## Sc$_{7}$C$_{2}$Cl$_{10}$ (C2/m)
r²SCAN results
Sc–C nearest-neighbor distance: 2.17 angstrom
Sc–Cl nearest-neighbor distance: 2.50 angstrom

## C$_{6}$H$_{5}$CuN$_{4}$O$_{2}$S (P2$_{1}$/c)
r2SCAN+rVV10 results
N–H nearest-neighbor distance: 1.01 angstrom
C–H nearest-neighbor distance: 1.08 angstrom
C–N nearest-neighbor distance: 1.17 angstrom
O–N nearest-neighbor distance: 1.23 angstrom
shortest C–C bond length: 1.37 angstrom
C–S nearest-neighbor distance: 1.64 angstrom

## ZnBa$_{2}$Sb$_{2}$ (Ibam)
r2SCAN+rVV10 results
Zn–Sb nearest-neighbor distance: 2.77 angstrom
Ba–Zn nearest-neighbor distance: 3.37 angstrom

## Ir$_{3}$Rh$_{12}$Cr (P4/mmm)
r²SCAN results
Cr–Rh nearest-neighbor distance: 2.68 angstrom
Rh–Ir nearest-neighbor distance: 2.68 angstrom
shortest Rh–Rh bond length: 2.68 angstrom

## Re$_{2}$KCs$_{3}$O$_{8}$ (C2/m)
r²SCAN results
Re–O nearest-neighbor distance: 1.76 angstrom
K–O nearest-neighbor distance: 2.71 angstrom
Cs–O nearest-neighbor distance: 2.89 angstrom

## Tl$_{7}$Sb$_{2}$ (Im$\bar{3}$m)
r2SCAN+rVV10 results
Tl–Sb nearest-neighbor distance: 3.22 angstrom
shortest Tl–Tl bond length: 3.24 angstrom

## InAu$_{6}$La (Pmm2)
r²SCAN results
Au–In nearest-neighbor distance: 2.79 angstrom
shortest Au–Au bond length: 2.82 angstrom
La–Au nearest-neighbor distance: 3.13 angstrom

## Zn$_{2}$RbCs$_{3}$F$_{9}$ (P$\bar{3}$m1)
r²SCAN results
Zn–F nearest-neighbor distance: 1.94 angstrom
Rb–F nearest-neighbor distance: 2.63 angstrom
Cs–F nearest-neighbor distance: 3.02 angstrom

## Sn$_{2}$Mn$_{3}$ (R$\bar{3}$m)
r²SCAN results
shortest Mn–Mn bond length: 2.75 angstrom
Mn–Sn nearest-neighbor distance: 2.79 angstrom

## WZrBaN$_{4}$ (P2$_{1}$/m)
r²SCAN results
W–N nearest-neighbor distance: 1.79 angstrom
Zr–N nearest-neighbor distance: 2.15 angstrom
Ba–N nearest-neighbor distance: 2.57 angstrom

## FeY$_{7}$Br$_{12}$ (P$\bar{1}$)
r2SCAN+rVV10 results
Y–Fe nearest-neighbor distance: 2.51 angstrom
Y–Br nearest-neighbor distance: 2.81 angstrom

## GaCuNiBa (R3m)
r²SCAN results
Ni–Ga nearest-neighbor distance: 2.45 angstrom
Cu–Ga nearest-neighbor distance: 2.48 angstrom
Ba–Ni nearest-neighbor distance: 3.07 angstrom

## Ru$_{2}$CaBa$_{3}$O$_{9}$ (P$\bar{3}$m1)
r²SCAN results
Ru–O nearest-neighbor distance: 1.89 angstrom
Ca–O nearest-neighbor distance: 2.25 angstrom
Ba–O nearest-neighbor distance: 2.88 angstrom

## Ga$_{2}$NiSr$_{3}$ (Pnma)
r²SCAN results
Ni–Ga nearest-neighbor distance: 2.41 angstrom
Sr–Ni nearest-neighbor distance: 3.04 angstrom
Sr–Ga nearest-neighbor distance: 3.09 angstrom

## olivine FePO$_{4}$ (Pnma)
r2SCAN+U results
P–O nearest-neighbor distance: 1.52 angstrom
Fe–O nearest-neighbor distance: 1.90 angstrom

## AlPt$_{7}$Ni$_{4}$ (P$\bar{1}$)
r²SCAN results
shortest Ni–Ni bond length: 2.58 angstrom
Pt–Al nearest-neighbor distance: 2.59 angstrom
Ni–Pt nearest-neighbor distance: 2.61 angstrom
shortest Pt–Pt bond length: 2.62 angstrom

## NpY$_{2}$O$_{6}$ (P4$_{2}$/mnm)
r²SCAN results
Np–O nearest-neighbor distance: 2.07 angstrom
Y–O nearest-neighbor distance: 2.25 angstrom

## LiMnPuO6 (P-31c)
r²SCAN results
Mn–O nearest-neighbor distance: 1.89 angstrom
Pu–O nearest-neighbor distance: 2.00 angstrom
Li–O nearest-neighbor distance: 2.22 angstrom

## V3O6(AsO4) (P-4m2)
r2SCAN+rVV10 results
V–O nearest-neighbor distance: 1.58 angstrom
As–O nearest-neighbor distance: 1.69 angstrom

## Th$_{2}$C$_{2}$Se (C2/c)
r²SCAN results
shortest C–C bond length: 1.41 angstrom
Th–C nearest-neighbor distance: 2.31 angstrom
Th–Se nearest-neighbor distance: 3.10 angstrom

## AcKS$_{2}$ (R$\bar{3}$m)
r2SCAN+rVV10 results
Ac–S nearest-neighbor distance: 3.00 angstrom
K–S nearest-neighbor distance: 3.27 angstrom

## Y$_{6}$C$_{3}$S (P2$_{1}$/m)
r²SCAN results
Y–C nearest-neighbor distance: 2.35 angstrom
Y–S nearest-neighbor distance: 2.86 angstrom

## Pt$_{6}$HfSc$_{5}$ (Immm)
r²SCAN results
Hf–Pt nearest-neighbor distance: 2.79 angstrom
Sc–Pt nearest-neighbor distance: 2.81 angstrom

## PtCo$_{3}$Sc$_{2}$ (R$\bar{3}$m)
r²SCAN results
shortest Co–Co bond length: 2.40 angstrom
Co–Pt nearest-neighbor distance: 2.61 angstrom
Sc–Co nearest-neighbor distance: 2.84 angstrom